An N atom (in a molecule with no bond to the surface; bonded to 2 C and Si) of intact adsorbed SiH2(NEt2)2 on am-SiO₂ with a surface OH concentration of 4.1 per nm² (adsorption density 0.69 nm⁻²) was studied in HSE06 ΔSCF on r²SCAN+rVV10 geometries (remark: its lab check passed, but had no case like this; one small patch, and a learned potential made the glass; the surface is metastable, as it has a lower form), where its N 1s BE (vs. E_vac of the adsorbate-free surface, one-point calibration to experiment) equals 403.52 eV.

Ag on Al's site in α-Al2O3 [R-3c] was studied in HSE06, where its distance between Ag and its nearest neighbor O in the -1 charge state equals 2.01 angstrom, its Ag displacement from the ideal lattice site, charge state -1 equals 0.17 angstrom, its distance between Ag and its nearest neighbor O in the -2 charge state equals 2.06 angstrom and its Ag displacement from the ideal lattice site, charge state -2 equals 0.52 angstrom.

Within PBEsol + Landauer transport, the asymmetric 48.9° grain boundary (1 -4 0)/(-10 -2 7) (Σ51) in bcc Nb (remark: the same calculation in r2SCAN missed its lab check; may depend on the cell's size; a form of nearly equal energy has another resistance) is found to have a resistance-area product of 0.712 fΩ m², a mean reflection coefficient for electrons arriving from the (1 4̄ 0) grain of 58.4 %, a mean reflection coefficient for electrons arriving from the (1̄0 2̄ 7) grain of 57.2 % and a Landauer G/A of 0.8111 ×10¹⁵ S/m².

Within HISS + one-dimensional multiphonon theory with HSE06 coupling, a substitutional Na impurity at the Hf site in monoclinic HfO₂ (net spin moment: 2 μB for charge +1, 1 μB for charge 0) (remark: the same atoms are lower as another defect; one vibration describes it poorly; the host also self-traps holes; from an extrapolated curve; near or past the s-wave limit, so it only shows fast capture; such values missed their lab check badly, and real capture can be far faster) is found to have a direct multiphonon-emission cross section for valence-band hole capture at 300 K, q = 0 of 2.3e-14 cm².

Within r²SCAN-D4//PBE0-D3(BJ), the gas-phase reaction CoCp(CO)(NH3) → CoCp(NH3) + CO (remark: this method missed its lab check; a ground state's spin is unsure) is found to have a reaction enthalpy for bond cleavage at 298 K of 161.5 kJ/mol.

adsorbed CHC(C)CHCHC on Si-terminated NiSi₂(111) was studied in optB88-vdW//rev-vdW-DF2 (remark: the same calculation in rev-vdW-DF2 missed its lab check; the surface itself rearranges), where its energy of formation from CH₄(g) and H₂(g) equals 8.75 eV.

Within HSE06 on r²SCAN geometries, an O atom (bonded to 3 In; to 3 In and 1 Zn without the defect; 2.25 Å from the defect) at an O vacancy (charge +2; the missing O was bonded to 2 In, 1 Ga and 1 Zn; nearest metals Ga at 2.1 Å, In at 2.4 Å, Zn at 2.6 Å, In at 2.8 Å and Zn at 3.2 Å) in amorphous InGaZnO4 (remark: such values missed their lab check; a learned potential made the glass; includes a lasting rearrangement of the glass) is found to have an electric quadrupole coupling constant C_Q of the O-17 nucleus of 4.15 MHz.

A Ga atom (neighbours O at 1.82, 1.83 and 1.86 Å; nearest metal Ga at 3.03 Å; 1.84 Å from the defect) with the most spin in its sphere at an O vacancy (charge +1; the missing O was bonded to 1 In and 2 Ga; nearest metals Ga at 1.8 Å, In at 1.9 Å, Ga at 2.8 Å, Ga at 3.2 Å and Ga at 3.6 Å) in a-In–Ga–Zn–O with cation ratio In:Ga:Zn = 2:3:1 was studied in LAK on r²SCAN geometries (remark: a learned potential made the glass; this form is never the stable one in HSE06), where its s-like net spin within the atom's PAW radius equals 0.058 electrons, its on-site p spin magnetisation within the PAW radius equals 0.081 electrons and its d contribution to the atomic spin moment inside the PAW sphere equals 0.008 electrons.

Within r²SCAN+rVV10, polar Pca2₁ Hf₀.₅Zr₀.₅O₂ containing Al on 6.25% of cation sites together with compensating O-site vacancies on 1.56% of O sites ((001) film, εxx = εyy = +1%, single SQS cell (Hf₁₅Zr₁₅Al₂O₆₃)) (remark: not checked against measurements) is found to have an a-axis lattice parameter of 5.293 angstrom, a lattice constant b of 5.069 angstrom and a c-axis lattice constant of 5.023 angstrom.

AuCu3-type YIn3 [Pm-3m] was studied in HSE06 (remark: not checked against measurements), where its Fermi surface area (both spin channels included) equals 27.2 Å⁻², its vF (Fermi-surface average) equals 10.5 ×10⁵ m/s and its N(EF) equals 0.456 states/(eV atom).

Within rev-vdW-DF2, Mo-site W paired with a neighbouring Se vacancy in free-standing ML 2H-MoSe₂ (remark: not checked against measurements) is found to have a pairing energy for neutral pair from neutral constituents (positive = bound) of 0.01 eV.

An ordered alloy with aluminum at a site fraction x = 1/2 on the gallium sublattice of GaN [P6₃mc] (wurtzite, charge-neutral GaAlN₂ supercell, space group P3m1, Al occupying entire (0001) planes, uniaxial tension along [0001], other stress components relaxed) was studied in r2SCAN, where its ε_trans (⊥ load, ⊥ [21̄1̄0]) at ε_axial = +1% equals -0.2 %, its ε_trans (⊥ load, ⊥ [21̄1̄0]) at ε_axial = +2.5% equals -0.4 %, its ε_trans (⊥ load, ⊥ [21̄1̄0]) at ε_axial = +5% equals -0.8 %, its ε_trans (⊥ load, ⊥ [21̄1̄0]) at ε_axial = +7.5% equals -1.0 %, its ε_trans (⊥ load, ⊥ [21̄1̄0]) at ε_axial = +10% equals -1.2 % and its ε_trans (⊥ load, ⊥ [21̄1̄0]) at ε_axial = +12.5% equals -1.3 %.

Within LDA, polar orthorhombic (Pca21) HfO2 with Ce on 6.25% of the cation sites, with the dopants filling adjacent cation planes in turn, normal to the polar phase's b axis (stress-free, Hf30Ce2O64 cell, uniform polarization reversal with the polar and spacer layers swapping roles) (remark: the same calculation in r2SCAN+rVV10 missed its lab check; another path to the same state is lower; real films switch at far lower fields) is found to have an intrinsic coercive field from the maximum slope of the switching path, forward of 22.0 MV/cm and an intrinsic Ec from the steepest slope of the path (backward) of 22.0 MV/cm.

An inhibitor layer of (diethylamino)trimethylsilane (bound by SiMe3(NEt2) → SiC7H18N* + ½ H2) on bare TiN(100) surface (supercell area of 1.78 nm²) was studied in r²SCAN+rVV10 (remark: this method missed its lab check on layers' densities and losses; this layer may not form), where its reaction energy per additional molecule on increasing the coverage from 0 to 0.6 nm⁻² equals -0.71 eV, its reaction energy per additional molecule on increasing the coverage from 0.6 to 1.1 nm⁻² equals -0.66 eV, its reaction energy per additional molecule on increasing the coverage from 1.1 to 1.7 nm⁻² equals -0.78 eV and its reaction energy per additional molecule on increasing the coverage from 1.7 to 2.2 nm⁻² equals -0.10 eV.

Within HSE06, Na hopping between interstitial positions in Ge-I (path: the lowest for long-range travel, charge +1) (remark: the same calculation in r2SCAN missed its lab check) is found to have a lowest eigenvalue of the saddle-point elastic dipole tensor relative to the orientation-averaged ground state (positive for lattice expansion) of -3.8 eV, a ΔP2 (ΔP1 ≤ ΔP2 ≤ ΔP3), principal values of the saddle-point elastic dipole minus the orientation-averaged ground-state dipole, positive = expansive of 4.9 eV and a largest principal value of the saddle-point elastic dipole tensor relative to the orientationally averaged ground-state dipole tensor (positive for lattice expansion) of 4.9 eV.

a zero-bias junction of w-Al₀.₆₇Sc₀.₃₃N(0001) with Zr-terminated ZrN(111) on both sides (8 cation layers, cation-ordered alloy with the minority species in zigzag chains, rocksalt-structured ZrN strained into lattice match with the film, sharp-interface monodomain model, layers indexed from the interface at the tail of P) was studied in r²SCAN+rVV10 (remark: not checked against measurements), where its avg. cation Bader charge, cation plane no. 1 equals 2.19 e, its avg. cation Bader charge, cation plane no. 2 equals 2.23 e, its avg. cation Bader charge, cation plane no. 3 equals 2.23 e, its avg. cation Bader charge, cation plane no. 4 equals 2.23 e, its avg. cation Bader charge, cation plane no. 5 equals 2.23 e and its avg. cation Bader charge, cation plane no. 6 equals 2.23 e.